| crystal | space group | system | method | remark | result |
|---|---|---|---|---|---|
| cubic Al | Fm-3m | substitutional In solute on the Al site at a coherent (111) twin boundary | r²SCAN (VASP) | not checked against measurements | segregation energy at the site closest to the fault plane (negative = bound) -0.049 eV |
| a-InGaZnO4 at a low density of 5.53 g/cm³ | - | O atom (bonded to 2 In, 1 Ga and 1 Zn at 1.89 to 2.23 Å), defect-free quenched configuration #2 | LAK on r²SCAN geometries | such values missed their lab check; a learned potential made the glass; the sign means little, as η is near 1 | oxygen-17 quadrupolar coupling C_Q 2.16 MHz |
| polar o-ZrO2 co-doped on the cation sublattice with Ga (3.12%) and Nb (3.12%) | - | stress-free, single Zr30GaNbO64 special quasirandom structure, collective polarization reversal through the Pbcm intermediate with oxygen crossing the cation planes | HSE06 on r²SCAN+rVV10 geometries | not checked against measurements | polarisation switching barrier 159.8 meV per formula unit |
| bond scission of adsorbed SiHI2 that gives SiI2* and H* on molybdenum (111) | - | - | rev-vdW-DF2 | this method missed its lab check; the path may rise further; only an estimate, as no saddle converged; further bonds break past the saddle | activation energy (Ea) relative to the adsorbed reactant state 0.00 eV |
| aqueous C4H8NO4⁺ ion | - | singlet, protonated at amine N and carboxyl O ×2; ligand, in any protonation state: L-aspartate | B3LYP-D4/C-PCM with 12 explicit outer waters | - | mean number of hydrogen bonds accepted from the solute by outer-shell water molecules 4.3; average number of hydrogen bonds accepted from outer-sphere water molecules 2.7 |
| isolated Co adatom on the bare GaAs(110) surface | - | - | transition-state theory on HSE06//r²SCAN+rVV10 with r²SCAN+rVV10's prefactor | the same calculation in r2SCAN+rVV10 missed its lab check on barriers; it lies within the top layers, so is no ordinary adatom; assumes that the spin changes freely along the path | adatom hop rate per path along the second-easiest diffusion direction at 25 °C 0.37 s⁻¹; adatom hop rate per path along the second-easiest diffusion direction at 100 °C 160 s⁻¹; adatom hop rate per path along the second-easiest diffusion direction at 250 °C 150000 s⁻¹; adatom hop rate per path along the second-easiest diffusion direction at 400 °C 7e+06 s⁻¹ |
| bixbyite In2O3 | - | hydrogen interstitial (H_i), +1 charge state, 1 × 10²⁰ defects per cm³, at 300 K within the relaxation time approximation, excluding scattering by free carriers | PBEsol (partly with r²SCAN force constants) + T-matrix and Boltzmann transport | the same calculation in r2SCAN missed its lab check on dopants that give free carriers; the defect's scattering is probably a little low | upper cutoff frequency for 50% of the cumulative phonon thermal conductivity 1.5 THz; phonon mean free path ℓ at which the normalised accumulated κ is 50% 130 nm |
| freestanding (110)-oriented rutile GeO2 (P42/mnm) film 4 cation layers thick | - | bare surfaces | one-shot HSE06 on r²SCAN+rVV10 orbitals and geometries | this method missed its lab check; the k-mesh can miss a band edge | ionisation energy from the bulk band edge (mean of both faces) 9.43 eV |
| Si2N2O | Cmc21 | C on N's site next to C on N's site, charge +2, C1 symmetry, local vibrational mode: the highest of 2, shared by the defect's C and C | r2SCAN meta-GGA | the structure may be metastable in r2SCAN; may lie within the host's longitudinal optical band | proportion of the vibrational mode's kinetic energy carried by the other atom of the defect's C pair 0.51; mode kinetic energy fraction on one of the two defect C atoms 0.42; kinetic energy distribution (KED) fraction for one silicon atom 1.75 Å from the defect's carbon 0.03 |
| NiAl | Pm-3m | Al on Ni's site at the antiphase boundary on (112), with a shift of 1/2[11-1] | r2SCAN meta-GGA | - | nearest-neighbor distance of Al on the site nearest the fault plane 2.398 angstrom; Bader charge of Al far from the fault 0.00 e; shortest interatomic distance to Al at a site far from the fault 2.579 angstrom; relaxation volume far from the fault 6.4 Å3 |
| CHC(CH)N* → CHCCH* + N* on Si-terminated CoSi2(111) with 16.1 Si/nm² preadsorbed | - | 1.12 nm² of surface per periodic cell | RPBE//rev-vdW-DF2 | not checked against measurements; the surface itself rearranges; the products may have a lower form, or attract | ΔE of reaction with adsorbates at infinite separation -0.26 eV |
| amorphous Ga-Zn-O with Ga:Zn = 5:1 | - | Ga atom (with a share of the trapped electrons; neighbours O at 1.87, 1.91 and 1.97 Å; nearest metal Ga at 2.43 Å; 1.85 Å from the defect) at an O vacancy holding one H (charge -1; as H on metal; the missing O was bonded to 3 Ga; nearest metals Ga at 1.6 Å, Ga at 1.8 Å, Ga at 2.1 Å, Ga at 3.4 Å and Ga at 3.4 Å) | r2SCAN meta-GGA | a learned potential made the glass; metals trap two of the electrons, and in HSE06 such forms are almost never as stable as charge +1 | excess s-electron population in the atomic sphere over that of the same atom in the absence of the defect 0.14 |